DFT results

1. ZnBe15O16 (P3m1): HSE calculated smallest valence-to-conduction band separation at the same k-point 3.69 eV
2. AgAuSiTe4Zn (I-4, No. 82), temperature: 300, bands: hse06, carriers: electrons, doping: 19: r²SCAN's bands fitted to HSE06's (with spin-orbit coupling) HSE06+SOC band gap of the bands used 1.03 eV
3. IrLaO3 (Cmcm, No. 63), temperature: 300: Boltzmann equation in PET-MAD, on a structure that the potential relaxed and DFT didn't Tr(κL)/3 at 300 K (BTE, ML interatomic potential) 16.63 W m-1 K-1, κL along the highest-κL direction (BTE, MLIP, 300 K) 23.09 W m-1 K-1, smallest principal value of the MLIP-based BTE lattice thermal conductivity tensor at 300 K 11.34 W m-1 K-1, max/min LTC anisotropy at 300 K (MLIP-BTE) 2.04, direction-averaged LTC in the isotopically pure limit at 300 K (MLP-based phonon BTE) 16.68 W m-1 K-1, mean frequency-normalised phonon linewidth at 300 K from MLIP-based Boltzmann transport 1.18 %
4. o-MoPRu: r²SCAN largest local moment 0.49 μ_B, saturation magnetization 0.00 T, abs((N_↑ − N_↓)/(N_↑ + N_↓)) at EF 0.00 %, lowest energy among non-FM spin configurations, referenced to FM -8 meV per magnetic atom
5. BaCsP (Pnma, No. 62): HSE calculated smallest valence-to-conduction band separation at the same k-point 1.97 eV, bandgap calculated with spin–orbit coupling (SOC) 1.97 eV
6. CsInTe3Zn (001) (C2/c, No. 15): r²SCAN+rVV10 specific surface energy 0.23 J/m²
7. B7O6N3 (Cm): r²SCAN+rVV10 E_f -2.11 eV/atom
8. InGa3Hf6N6Cl6 (P-3): r²SCAN+rVV10 ρ_calc 6.85 g/cm3, formation energy with respect to competing phases 73 meV per atom, cohesive energy Ec 5.75 eV/atom, DOS at the Fermi level 0.11 per eV per atom
9. Cs3Ge (C2, No. 5): r²SCAN net magnetic moment μ 0.00 Bohr magnetons per atom
10. GeSe (0001) (R-3m, No. 166): r²SCAN+rVV10 specific surface energy 0.14 J/m²
11. Ga6LiSi (010) (Imma, No. 74): r²SCAN+rVV10 specific surface energy 0.79 J/m²
12. Zr6ON2 (Pnnm): isotropic Eliashberg theory in PBEsol superconducting Tc within the isotropic approximation to Eliashberg theory 2.9 K